DFT results

- ZrB2 (P6/mmm, hexagonal), migration of the Ge interstitial: RPBE on r2SCAN geometries (remark: not checked against measurements) in-plane migration barrier, (001) plane 4.64 eV, upper bound on the 3D migration barrier 4.92 eV
- Ni3Si (Pm-3m), Na migration by the interstitial mechanism: optB86b-vdW on r2SCAN geometries (remark: not checked against measurements) Em (3D) 1.58 eV, formation energy of the highest transition state for Na migration, referenced to bulk Na 7.23 eV
- MoC (P-6m2, hexagonal), migration of the Re interstitial: r²SCAN (remark: not checked against measurements) in-plane migration barrier, (001) plane 2.38 eV, upper bound on the 3D migration barrier 3.56 eV, formation energy of the highest transition state for Re migration, referenced to bulk Re 11.59 eV, relative energy of the true interstitial configuration, referenced to the most stable configuration with the atom on a host site 0.18 eV, direct interstitial hopping barrier (no intermediate substitutional configuration) 2.20 eV
- HfC (Fm-3m), Re migration by the vacancy mechanism, on Hf's site, paired with a vacancy of Hf: r²SCAN (remark: not checked against measurements; a lower path may be missing; activation energies built on it missed their lab check) Em (3D) 5.50 eV, highest saddle-point energy for solute jumps, relative to the most stable solute–vacancy pair 5.50 eV
- diffusion of the pair of substitutional As and a vacancy on Si sites along the (103)[010] symmetric tilt grain boundary in C11b WSi2: RPBE (remark: not checked against measurements) energy barrier to migration along [010] 1.57 eV, energy barrier to migration along [-301] 2.01 eV, lowest activation energy for migration along the boundary minus that in the bulk 0.65 eV, migration barrier in the easiest direction minus the bulk's, plus the segregation energy -0.38 eV
- Ti2AlC (P6_3/mmc, hexagonal), migration of the Nb interstitial: optB86b-vdW on r2SCAN geometries (remark: not checked against measurements) in-plane migration barrier, (001) plane 0.44 eV, formation energy of the highest transition state for Nb migration, referenced to bulk Nb 2.54 eV, relative energy of the true interstitial configuration, referenced to the most stable configuration with the atom on a host site 0.18 eV, direct interstitial hopping barrier (no intermediate substitutional configuration) 0.83 eV
- Al (Fm-3m, cubic), vacancy-mediated Ga diffusion, on the Al sublattice, in a pair with one Al vacancy: RPBE on r2SCAN geometries (remark: not checked against measurements) Em (3D) 0.61 eV, highest saddle-point energy for solute jumps, relative to the most stable solute–vacancy pair 0.35 eV, Eb(solute–vacancy), with Eb > 0 for attraction 0.08 eV
- NiSi2 (Fm-3m), Sb migration by the vacancy mechanism, on Si's site, paired with a vacancy of Si: r²SCAN (remark: not checked against measurements; an upper bound; activation energies built on it missed their lab check) Em (3D) 1.58 eV, highest saddle-point energy for solute jumps, relative to the most stable solute–vacancy pair 1.16 eV
- Ru (P6_3/mmc, hexagonal), vacancy-mediated Be diffusion, on the Ru sublattice, in a pair with one Ru vacancy: PBEsol on r2SCAN geometries (remark: not checked against measurements) Em (3D) 1.70 eV, highest saddle-point energy for solute jumps, relative to the most stable solute–vacancy pair 0.71 eV, Eb(solute–vacancy), with Eb > 0 for attraction 0.19 eV
- Nb (Im-3m), In migration by the vacancy mechanism, path: the lowest for long-range travel, on Nb's site, paired with a vacancy of Nb: RPBE diffusion barrier 0.66 eV
- bixbyite Sc2O3, migration of the W interstitial, path: the lowest for long-range travel, charge +2: r²SCAN (remark: not checked against measurements) diffusion barrier 2.75 eV, activation volume for migration (positive when the barrier increases with pressure) -1.8 Å^3
- diffusion of the interstitial B along the Σ5 (310)[001] symmetric tilt grain boundary in fluorite CoSi2: r²SCAN (remark: not checked against measurements; a path might leave an antisite behind) energy barrier to migration along [001] 1.76 eV, energy barrier to migration along [1-30] 2.24 eV
- ZrC (Fm-3m), Nb migration by the interstitial mechanism: RPBE on r2SCAN geometries (remark: not checked against measurements) Em (3D) 1.35 eV, formation energy of the highest transition state for Nb migration, referenced to bulk Nb 9.56 eV
- W (Pm-3n, cubic), migration of the Cr interstitial: PBEsol on r2SCAN geometries (remark: not checked against measurements; activation energies built on it missed their lab check) Em (3D) 0.75 eV
- Ta4N3 (I4/mmm, tetragonal), migration of the Ge interstitial, vacancy-ordered rock-salt structure: r²SCAN (remark: not checked against measurements; the ideal crystal is unstable in this method; a lower path may be missing) in-plane migration barrier, (001) plane 4.85 eV, upper bound on the 3D migration barrier 5.56 eV, formation energy of the highest transition state for Ge migration, referenced to bulk Ge 9.33 eV
- W2C (P-31m, trigonal), migration of the Mg interstitial: optB86b-vdW on r2SCAN geometries (remark: not checked against measurements) in-plane migration barrier, (001) plane 1.20 eV, Em (3D) 2.15 eV, formation energy of the highest transition state for Mg migration, referenced to bulk Mg 6.62 eV